Within r2SCAN, BaMgAlSn<sub>2</sub> (space group I-4m2) is found to have a mean imaginary part of the interband dielectric function from 800 to 2500 nm of 17. Sc<sub>4</sub>SbSe<sub>2</sub>S (space group P2/m) was studied in r2SCAN, where its mean imaginary part of the interband dielectric function from 800 to 2500 nm equals 15. Mn3C (space group Cmcm) was studied in r2SCAN, where its mean imaginary part of the interband dielectric function from 800 to 2500 nm equals 29. SrY<sub>5</sub>Zn<sub>6</sub> (space group Cmmm) was studied in r2SCAN, where its mean imaginary part of the interband dielectric function from 800 to 2500 nm equals 21.